Fe₃Zn₃As₄ (space group C2/m, monoclinic) by r²SCAN+rVV10 -> largest local moment 2.72 μB, net magnetization 0.00 T, absolute value of the spin polarization at EF 0.00 %, energy of the lowest non-ferromagnetic order relative to the ferromagnetic state -14 meV per magnetic atom
Co₃H (space group P6₃/mmc, hexagonal), double counting: fixed, kelvin: 600 by PBEsol+DMFT at 600 K with a fixed double counting, paramagnetic -> paramagnetic DMFT band gap 0.0 eV, m*/m_DFT from DMFT 2.10, linear specific-heat coefficient γ (DMFT, per f.u.) 55.8 mJ/(mol K²), maximum single-axis long-lived local moment of the paramagnetic phase from DMFT 0.80 μB, largest single-axis instantaneous local moment from dynamical mean-field theory 1.65 μB
LaYMgO₄ (space group P2₁/c, monoclinic) by DFT-r2SCAN -> V/N 14.2 Å^3/atom
K₄TiSiF₁₂ (space group P3̄m1, trigonal) by DFT-r2SCAN -> density ρ 3.07 g/cc, formation energy ΔEcp relative to the most competing phases 3 meV/atom, atomisation energy per atom 4.77 eV per atom